DFT results

Calculations on nitrogen replacing carbon at the silicon-core 90° Shockley partial basal dislocation in SiC in P63mc (4H polytype, Burgers vector 1/3⟨1-100⟩, line along ⟨11-20⟩, glide plane (0001), core structure: glide set, with the single-period reconstruction, one defect per 12.3 Å of line) with HSE06 on r²SCAN geometries (remark: the same calculation in r2SCAN missed its lab check in Si; the clean core has a lower form, which was corrected for) yield a binding energy to the dislocation (positive if they attract, Fermi level 0.76 eV above the valence band) of 0.25 eV and a binding energy to the dislocation (positive if they attract, Fermi level 2.61 eV above the valence band) of 0.76 eV. With HSE06 on r²SCAN geometries, we obtain for N_As substitutional defect at a 30° Shockley partial with Ga core in GaAs in F-43m (Burgers vector 1/6⟨112⟩, line along ⟨110⟩, glide plane (111), core structure: glide set, with its core atoms paired along the line, one defect per 16.0 Å of line) (remark: the same calculation in r2SCAN missed its lab check in Si) a binding energy to the dislocation (positive if they attract, charge 0) of 0.47 eV. With r²SCAN, we obtain for Cu interstitial at the P-core 30° Shockley partial dislocation in GaP in F-43m (Burgers vector 1/6⟨112⟩, line along ⟨110⟩, glide plane (111), core structure: glide set, with its core atoms paired along the line, one defect per 15.4 Å of line) (remark: this method missed its lab check in Si; includes the potential of a charged line, which depends on the cell) a binding energy to the dislocation (positive if they attract, Fermi level at mid-gap, charge -1 at the core and +1 in the bulk) of 1.69 eV, a binding energy to the dislocation (positive if they attract, charge +1) of 0.14 eV and a binding energy to the dislocation (positive if they attract, charge -1) of 3.24 eV. With HSE06 on r²SCAN geometries, we obtain for Be dopant on the Si lattice site at the positive (interstitial) Frank partial in Si in Fd-3m (Burgers vector 1/3⟨111⟩, line along ⟨110⟩, fault plane (111), core structure: 5/7 ring, with every atom fourfold, one defect per 15.4 Å of line) (remark: the same calculation in r2SCAN missed its lab check) a binding energy to the dislocation (positive if they attract, Fermi level 0.19 eV above the valence band) of 1.86 eV and a binding energy to the dislocation (positive if they attract, Fermi level 0.8 eV above the valence band) of 0.85 eV. With r²SCAN, we obtain for interstitial Be at the threading screw (c-type) dislocation in GaN in P63mc (Burgers vector [0001], line along [0001], lowest core structure found, one defect per 10.4 Å of line) (remark: this method missed its lab check in Si) a binding energy to the dislocation (positive if they attract, Fermi level 1.02 eV above the valence band) of 2.64 eV and a binding energy to the dislocation (positive if they attract, Fermi level 2.25 eV above the valence band) of 5.10 eV.